With HSE06 on r2SCAN geometries, we obtain for an O atom (bonded to 2 Ga and 1 Zn; 2.75 Å from the defect) at interstitial H (charge +1; as a hydroxyl; nearest metals Ga at 2.3 Å, Ga at 2.7 Å, Zn at 2.7 Å, In at 2.8 Å and Zn at 3.0 Å) in a-InGaZnO4 (cooling rate 270 K/ps) (remark: such values missed their lab check; a learned potential made the glass) a ¹⁷O quadrupole coupling C_Q (eQV_zz/h) of 3.84 MHz.